Calculated properties

Compound & Space group & System & lab value & Theory & Remark & ΔHf [eV/atom] \\
\hline
CoNiAgCuSn4 & Pm & 2 + 2 superlattice & - & r2SCAN+rVV10 & doubtful: it includes the strain energy of another functional's geometry & -0.01 \\
ordered Zr0.5Hf0.5O2 & Cmmm & - & - & SevenNet-l3i5 (machine-learned potential) & - & -3.41 \\
ordered Ba0.5Sr0.5ZnNF & P2_1/m & 2 + 2 superlattice & - & PBE & - & -1.48 \\
Cs4PdPtC4 & P-3m1 & 1 + 1 superlattice & - & PET-MAD-S 1.6 (machine-learned potential) & - & -0.15 \\
TiPtSi & F-43m & - & - & PET-OMAD-S+D3(BJ) (machine-learned potential) & - & -0.96 \\
cubic Ag2O & Pn-3m & - & formation enthalpy -30.6 kJ/mol (298 K) & TPSS & doubtful: it includes the strain energy of another functional's geometry & 0.00 \\
GaBiSb2Se6 & P1 & 2 + 2 superlattice & - & PBEsol & doubtful: it includes the strain energy of another functional's geometry & -0.24 \\
InSe & - & nanosheet & - & LDA & - & -0.45 \\
ordered Hf0.25Zr0.75N & Cmmm & - & - & BLYP & doubtful: it includes the strain energy of another functional's geometry & -1.89 \\
Co4NiCu3 & P2 & - & - & LDA & doubtful: it includes the strain energy of another functional's geometry & 0.16 \\
ordered Mo0.5W0.5GeSi & Aem2 & 2 + 2 superlattice & - & LDA & - & -0.27 \\
NiVPt & P4/nmm & 1 + 1 superlattice & - & MACE-MPA-0 (machine-learned potential) & - & 0.16 \\
ScInO3 & P3m1 & 1 + 1 superlattice & - & MACE-MPA-0 (machine-learned potential) & - & -2.59 \\
KAlF4 & I-4m2 & - & - & PET-MAD-S 1.6 (machine-learned potential) & - & -3.53 \\
Fe2CoPt3Rh2 & Pmm2 & - & - & PBE & - & -0.14 \\
Co2Sb2PS & Pm & - & - & RPBE & doubtful: it includes the strain energy of another functional's geometry & -0.22 \\